First-principles data

Within HSE06 hybrid DFT, Sb substituting for Se (6-fold site) in Ge2Se3 (R-3m) (1 in 21) is found to have a DOS near E_F (about ±0.4 eV) of 0.324 states/eV per atom.
S_{P} (site 3 of 4) in AlB3P4 (R3m, rhombohedral) (1-in-16 replacement) was studied in DFT (PBEsol), where its DOS near E_F (about ±0.4 eV) equals 0.149 states/eV per atom.
Within r2SCAN meta-GGA, La2Ir3CuP4 (C222) is found to have a DOS near E_F (about ±0.4 eV) of 0.412 states/eV per atom.
Mg9AgIn2 (P4/mmm, tetragonal) was studied in r2SCAN meta-GGA, where its DOS near E_F (about ±0.4 eV) equals 0.383 states/eV per atom.
Neutral Sc_{Rh} in Sc3RhGa2 (P4/mmm, tetragonal) (calculated in a cell of 24 atoms) was studied in HISS, where its DOS near E_F (about ±0.4 eV) equals 0.387 states/eV per atom.
Zr3Nb2TaGe4 (P2/m, monoclinic) was studied in MS-PBEl, where its DOS near E_F (about ±0.4 eV) equals 0.397 states/eV per atom.
Within HSE06 hybrid DFT, neutral Mn_{Zn} in MnAgZn (P4/nmm, tetragonal) (calculated in a cell of 24 atoms) is found to have a DOS near E_F (about ±0.4 eV) of 0.274 states/eV per atom, a spin polarization near the Fermi level of -20.72 % and a largest on-site spin moment of 4.194 μ_B.
Within rVV10, neutral Vac_{S} (next to 1 Hf and 2 V) in Hf3VS2Se6 (Cm, monoclinic) (calculated in a cell of 36 atoms) is found to have a DOS near E_F (about ±0.4 eV) of 0.261 states/eV per atom, a spin polarization near the Fermi level of 67.71 %, a total magnetization of the cell of 5 μ_B and a largest on-site spin moment of 1.744 μ_B.
Within LDA (VWN), Nb4W5Mo (P4/mmm, tetragonal) is found to have a DOS near E_F (about ±0.4 eV) of 0.577 states/eV per atom.
Sb substituting for Co in Co (Fm-3m) (1 in 27) was studied in PBEsol+SOC, where its DOS near E_F (about ±0.4 eV) equals 1.162 states/eV per atom, its total magnetization of the cell equals 40.79 μ_B, its largest on-site spin moment equals 1.676 μ_B and its largest absolute orbital contribution to an atom's magnetic moment equals 0.078 μ_B.
Within optB86b-vdW, HfTi15Zn8N8 (P3m1, trigonal) is found to have a DOS near E_F (about ±0.4 eV) of 0.555 states/eV per atom.
Within r2SCAN meta-GGA, neutral V_{P} in Sc4PS4 (I4/m, tetragonal) (calculated in a cell of 36 atoms) is found to have a DOS near E_F (about ±0.4 eV) of 0.415 states/eV per atom.
Ca2Cu3O5 (Cmmm, orthorhombic) was studied in DFT (PBEsol), where its DOS near E_F (about ±0.4 eV) equals 0.268 states/eV per atom.
Within r2SCAN+rVV10, B2 CoSi is found to have a DOS near E_F (about ±0.4 eV) of 0.508 states/eV per atom, a spin polarization near the Fermi level of -64.59 % and a largest on-site spin moment of 0.941 μ_B.
Within r2SCAN+SOC, a neutral Se vacancy (site 3 of 4) in InBi4Se7 (P-3m1) (36-atom cell) is found to have a DOS near E_F (about ±0.4 eV) of 0.341 states/eV per atom.
As substituting for Si (8-fold site) in Hf5Si4 (P63/mcm) (4.17% As) was studied in GAM, where its DOS near E_F (about ±0.4 eV) equals 0.422 states/eV per atom.